Calculated properties

At the r2SCAN on HSE06 geometries level, Nb on Zr's site next to a vacancy of O in monoclinic ZrO2 in P21/c (charge 0, spin 1/2, on the O site with 4 Zr at a mean 2.21 Å, about C1 symmetry, nucleus: Zr with 6 O at 2.03 to 2.31 Å, 3.35 Å from the atom with the most spin) (remark: not checked against measurements) shows a quadrupole interaction constant eQV_zz/h for zirconium-91 of -28.3 MHz.